Within transition-state theory on rev-vdW-DF2//r2SCAN+rVV10, tricarbonyl(cycloheptatriene)molybdenum adsorbed on a full inhibitor layer of bis(dimethylamino)dimethylsilane (bound by SiMe2(NMe2)2 + H* → SiC4H12N* + C2H7N; 2.1 per nm²) on amorphous SiO2 with 4.1 OH per nm² (1.45 nm² cell) (remark: not checked against measurements; one patch of a glass that a learned potential made; the slab has a lower form; with estimated vibrations) is found to have an Arrhenius Ea for molecular desorption at 250 °C of 0.66 eV, a log10 of the rate coefficient for molecular desorption in s⁻¹ at 150 °C of 10.0, a log10 of the rate coefficient for molecular desorption in s⁻¹ at 250 °C of 11.6 and a log10 of the rate coefficient for molecular desorption in s⁻¹ at 350 °C of 12.6.